PBEsol gives ordered Zr₀.₅Ti₀.₅Si₂(110) [#22] (8.6 Å slab) a mean density of states in a window of roughly ±0.2 eV centred on EF of 0.625 states/eV per atom.
PBE gives a neutral lattice vacancy (V_Cu) in Cu [#139] (27-atom supercell at -0.8% (001) epitaxial strain) an avg. 1NN radial relaxation around the defect (+ outward, − inward) of -0.026 Å and a displacement d_max of the most displaced host atom of 0.032 Å.
PBE predicts that a neutral Te monovacancy (V_Te) (site 3 of 3) in monoclinic NbTe₂ [#12] (27 atoms per supercell) has a mean density of states in a window of roughly ±0.4 eV centred on EF of 0.527 states/eV per atom.
rSCAN predicts that a nanosheet of 3R-MoTe₂ (1-layer slab) has an ionisation energy of 5.09 eV. As measured, MoTe2 (P63/mmc) has an ionisation energy of 4.9 eV ((0001) face, photoemission).
r2SCAN predicts that a nanosheet of ordered Sn₀.₅Ge₀.₅S [#26] (4L) has a hole effective mass mh* harmonically averaged over directions of 0.404 m_0.
PBE gives a neutral Si monovacancy (V_Si) in Li₄Mg₂SiSn [#35] (relative to the pure elements, supercell of 32 atoms) (remark: doubtful: it includes the strain energy of another functional's geometry) a ΔEf of 1.70 eV.
PBEsol predicts that a neutral Si monovacancy (V_Si) (site 4 of 5) in GeSi₅C₅Sn [#156] (36 atoms per supercell) has a mean density of states in a window of roughly ±0.4 eV centred on EF of 0.226 states/eV per atom.
optB88-vdW gives a nanosheet of AlSb [#166] (2L) an E_vac − EF of 4.73 eV. Experimentally, AlSb (zincblende, F-43m) has a work function of 4.86 eV.
PET-MAD-S 1.6 (machine-learned potential) gives CsKSe₃ [#36] a bulk modulus B of 15 GPa.
PBEsol gives CdHgZn₂S₄ [#8] a cell parameter a of 14.78 Å, a cell length b of 3.941 Å, a length of lattice vector c of 6.817 Å, a theoretical density of 5.393 g/cm3, a ⟨dNN⟩ of 2.373 Å and a conventional unit-cell parameter β of 117.5 deg.
revPBE gives the (100) surface of Pt2Si [I4/mmm] (9.9 Å film) (remark: doubtful) a mean density of states in a window of roughly ±0.2 eV centred on EF of 0.452 states/eV per atom.
HSE06 gives the (10-10) surface of LiCl [P63mc] (3.4 Å film) a calculated Eg of 7.24 eV. In experiments on bulk LiCl (rock salt, Fm-3m), the band gap is 9.4 eV (mostly low-temperature values).
PBE predicts that a neutral O monovacancy (V_O) in WO₃ [#221] (32 atoms per supercell) has an avg. 1NN radial relaxation around the defect (+ outward, − inward) of 0.104 Å and a displacement d_max of the most displaced host atom of 0.104 Å.
PBEsol predicts that PtPdSi₂(010) [#26] (12.0 Å slab) has an E_surf of 2.23 J m⁻².
PBEsol gives the (11-20) surface of α-GeTe [R3m] (10.4 Å film) an E_surf of 0.40 J m⁻².
PBEsol gives a neutral Zr monovacancy (V_Zr) in ordered Hf₀.₅Zr₀.₅O₂ [#115] (24 atoms per supercell) a net spin magnetization integrated over the cell of 4 μB and a maximum spin magnetic moment on a single atom of 0.552 μB.